Calculated properties

## tungsten vanadium oxide WVO₄ in Pmn2₁
PBE results
magnetic moment per atom: 0.29 Bohr magnetons per atom

## dhcp cobalt metal
PBEsol results
magnetic moment per atom: 1.58 Bohr magnetons per atom
experiment: Co (α): saturation moment per atom 1.71 μB

## CoCu₄ intermetallic in C2/m, (100) surface plane, film 3.7 angstroms in thickness
PBEsol results
magnetic moment per atom: 0.32 Bohr magnetons per atom

## TiNbO4, (100) film, about 10 Å thick ({110} on the underlying tetragonal axes), with S for the outermost O
PBE results
magnetic moment per atom: 0.11 Bohr magnetons per atom

## sodium ferrite in R-3m
RPBE results
magnetic moment per atom: 0.25 Bohr magnetons per atom

## Mn₂ZnAl intermetallic in P4/mmm, (110) surface plane, film 5.7 angstroms in thickness
LDA results
magnetic moment per atom: 1.52 Bohr magnetons per atom

## Mn2Fe3 in C2/m, (001) surface, 4.4 Å film
PBEsol results
magnetic moment per atom: 2.50 Bohr magnetons per atom

## Fe3Sn in P63/mmc, (0001) surface, 8.5 Å film
r²SCAN results
magnetic moment per atom: 1.95 Bohr magnetons per atom